Simulation summary

compound & system & theory & remark & log10 of the net turnover frequency in s⁻¹ at 150 °C, neglecting competing reactions & log10 of the net turnover frequency in s⁻¹ at 250 °C, neglecting competing reactions & log10 of the net turnover frequency in s⁻¹ at 350 °C, neglecting competing reactions \\
\hline
amorphous SiO₂ film surface with an areal OH density of 4.1/nm² & reaction O-[C5H15N2Si]* + Hf(NMe2)4 → O-Hf(NMe2)3* + [C5H15N2Si]NMe2 (Hf(NMe2)4 = tetrakis(dimethylamido)hafnium) at a full inhibitor layer of tris(dimethylamino)(methyl)silane (bound by SiMe(NMe2)3 + H* → SiC5H15N2* + C2H7N; 1.4 per nm²), surface cell area 1.45 nm², p = 10 Pa & transition-state theory on r²SCAN+rVV10 & not checked against measurements; from a constrained structure, not a true saddle; one patch of a glass that a learned potential made; the separated products may be too high; the slab has a lower form; the true top may be higher; with estimated vibrations & -13.5 & -12.0 & -11.0 \\